{"formula": "Sn₄Au₅Cu", "sg": "I4, tetragonal", "xc": "BLYP", "density of states within about 0.2 eV of the Fermi level [states/eV per atom]": 0.416}
{"formula": "Ir2Rh", "sg": "I41/amd", "case": "(001) surface, 22.9 Å film", "xc": "hybrid DFT (HSE06)", "density of states within about 0.2 eV of the Fermi level [states/eV per atom]": 0.830}
{"formula": "MgZnGa", "sg": "C2/m", "case": "(010) surface, 8.5 Å film", "xc": "hybrid DFT (HSE06)", "remark": "doubtful", "density of states within about 0.2 eV of the Fermi level [states/eV per atom]": 0.376}
{"formula": "Ta₂CN", "sg": "P3m1, trigonal", "case": "(11-20) slab, film thickness 9.7 Å", "xc": "DFT (LDA)", "density of states within about 0.2 eV of the Fermi level [states/eV per atom]": 0.446}
{"formula": "RuYSi", "sg": "P4/nmm, tetragonal", "case": "(100) slab, film thickness 6.2 Å", "xc": "DFT (PBEsol)", "density of states within about 0.2 eV of the Fermi level [states/eV per atom]": 0.741}
{"formula": "Cu₂Nb", "sg": "P6/mmm, hexagonal", "case": "(11-20) slab, film thickness 4.2 Å", "xc": "hybrid DFT (HSE06)", "density of states within about 0.2 eV of the Fermi level [states/eV per atom]": 0.805}
{"formula": "In₂Ni₂Ca", "sg": "C2/m, monoclinic", "case": "(010) slab, film thickness 9.9 Å", "xc": "DFT (PBEsol)", "remark": "doubtful", "density of states within about 0.2 eV of the Fermi level [states/eV per atom]": 0.718}
{"formula": "Nb₅Ta₂", "sg": "R-3m, rhombohedral", "xc": "DFT (PBEsol)", "density of states within about 0.2 eV of the Fermi level [states/eV per atom]": 1.401, "shear modulus (Hill average) [GPa]": 42.19, "Young's modulus (Hill average) [GPa]": 117.8, "elastic constant C11 [GPa]": 241.6, "elastic constant C12 [GPa]": 159.9, "elastic constant C13 [GPa]": 165.3}
{"formula": "MoNi2Si3", "sg": "R3m", "case": "(11-20) surface, 3.7 Å film", "xc": "DFT (PBEsol)", "density of states within about 0.2 eV of the Fermi level [states/eV per atom]": 0.652}
{"formula": "InY₃Mg₂", "sg": "P4/mmm, tetragonal", "case": "(110) slab, film thickness 8.0 Å", "xc": "hybrid DFT (HSE06)", "density of states within about 0.2 eV of the Fermi level [states/eV per atom]": 0.822}
{"formula": "Zn₃PdY₃Ge₂", "sg": "P-62m, hexagonal", "case": "(10-10) slab, film thickness 17.8 Å", "xc": "hybrid DFT (HSE06)", "density of states within about 0.2 eV of the Fermi level [states/eV per atom]": 0.301}
{"formula": "Rh₈V", "sg": "I4/mmm, tetragonal", "case": "(110) slab, film thickness 11.3 Å", "xc": "MS1", "density of states within about 0.2 eV of the Fermi level [states/eV per atom]": 1.214}
{"formula": "Ti2RhC", "sg": "R-3m", "case": "(11-20) surface, 5.9 Å film", "xc": "HSE12", "density of states within about 0.2 eV of the Fermi level [states/eV per atom]": 0.279}
{"formula": "Rh₄Sc₅La", "sg": "P4/mmm, tetragonal", "xc": "optB88-vdW", "remark": "doubtful", "density of states within about 0.2 eV of the Fermi level [states/eV per atom]": 0.648}
{"formula": "Pd2Sn", "sg": "Pnma", "case": "(010) surface, 8.7 Å film", "xc": "BLYP", "density of states within about 0.2 eV of the Fermi level [states/eV per atom]": 0.526}
{"formula": "ZnScY₂", "sg": "P4mm, tetragonal", "case": "(110) slab, film thickness 12.1 Å", "xc": "WC", "density of states within about 0.2 eV of the Fermi level [states/eV per atom]": 1.568}
{"formula": "Al₂In₄Sr₃", "sg": "C2/m, monoclinic", "xc": "r2SCAN+D3(BJ)-ATM", "density of states within about 0.2 eV of the Fermi level [states/eV per atom]": 0.370}
{"formula": "Pt2GeSi2", "sg": "P21/m", "xc": "rev-vdW-DF2", "density of states within about 0.2 eV of the Fermi level [states/eV per atom]": 0.315}
{"formula": "Rh5Pt3", "sg": "P4/mmm", "case": "(110) surface, 5.7 Å film", "xc": "DFT (r2SCAN)", "remark": "doubtful", "density of states within about 0.2 eV of the Fermi level [states/eV per atom]": 1.490}
{"formula": "VW3CN3", "sg": "P3m1", "case": "(11-20) surface, 5.7 Å film", "xc": "hybrid DFT (HSE06)", "density of states within about 0.2 eV of the Fermi level [states/eV per atom]": 0.313}
{"formula": "Nb8Ru", "sg": "I4/mmm", "case": "(101) surface, 6.1 Å film", "xc": "WC", "density of states within about 0.2 eV of the Fermi level [states/eV per atom]": 1.171}
{"formula": "SrZnSn2", "sg": "P21/m", "xc": "BEEF-vdW", "density of states within about 0.2 eV of the Fermi level [states/eV per atom]": 0.245}
{"formula": "Zr₃C₂O", "sg": "C2/m, monoclinic", "case": "(010) slab, film thickness 14.7 Å", "xc": "hybrid DFT (HSE06)", "density of states within about 0.2 eV of the Fermi level [states/eV per atom]": 0.268}
{"formula": "VCo2Ga", "sg": "Fm-3m", "case": "(110) surface, 8.0 Å film", "xc": "DFT (LDA)", "density of states within about 0.2 eV of the Fermi level [states/eV per atom]": 1.054, "largest spin moment on one atom [μB]": 0.000}